Computed values

Crystal	System	Functional	Remark	Average Nb–ligand bond length [Å]	Smallest nearest-neighbor distance around Nb [Å]	ECoN(Nb)	Maximum atomic displacement of Nb relative to its ideal position [Å]	Maximum atomic displacement of O relative to its ideal position [Å]
perovskite CaTiO3 with 1 K at Ca sites and 1 Nb at Ti sites among 8 formula units	single stress-free SQS cell, P1	r2SCAN+rVV10	not checked against measurements	1.975	1.942	6	0.07	0.49